{"compound": "cubic gold (Au)", "space_group": "Fm-3m, No. 225", "system": "Mg substituting for Au at an intrinsic stacking fault (ISF) on (111)", "method": "r2SCAN (VASP)", "remark": "this method missed its lab check", "change in fault energy per 1% of sites, estimated for a dilute random solid solution [mJ/m²]": -1.1}
{"compound": "Ag", "space_group": "Fm-3m", "system": "S on Ag's site at the intrinsic stacking fault on (111)", "method": "r2SCAN (VASP)", "remark": "this method missed its lab check", "change in fault energy per 1% of sites, estimated for a dilute random solid solution [mJ/m²]": -4.0}
{"compound": "cubic aluminum (Al)", "space_group": "Fm-3m, No. 225", "system": "Cd substituting for Al at an intrinsic stacking fault (ISF) on (111)", "method": "r2SCAN (VASP)", "remark": "this method missed its lab check; no larger than its uncertainty", "change in fault energy per 1% of sites, estimated for a dilute random solid solution [mJ/m²]": 0.3}
{"compound": "hexagonal ruthenium metal (Ru)", "space_group": "P6_3/mmc, No. 194", "system": "substitutional Cr solute on the Ru site at the (0001) growth fault (I1)", "method": "DFT (r2SCAN)", "remark": "this method missed its lab check", "change in fault energy per 1% of sites, estimated for a dilute random solid solution [mJ/m²]": -4.5}
{"compound": "cubic copper (Cu)", "space_group": "Fm-3m, No. 225", "system": "Os substituting for Cu at an intrinsic stacking fault (ISF) on (111)", "method": "DFT (r2SCAN)", "remark": "this method missed its lab check", "change in fault energy per 1% of sites, estimated for a dilute random solid solution [mJ/m²]": 1.8}
{"compound": "Pt", "space_group": "Fm-3m", "system": "As on Pt's site at the intrinsic stacking fault on (111)", "method": "DFT (r2SCAN)", "remark": "this method missed its lab check; a lower structure may be missing; may be too low, as whole planes slid", "change in fault energy per 1% of sites, estimated for a dilute random solid solution [mJ/m²]": -46.9}
{"compound": "cubic iridium (Ir)", "space_group": "Fm-3m, No. 225", "system": "Rh substituting for Ir at an intrinsic stacking fault (ISF) on (111)", "method": "DFT (r2SCAN)", "remark": "this method missed its lab check", "change in fault energy per 1% of sites, estimated for a dilute random solid solution [mJ/m²]": -2.5}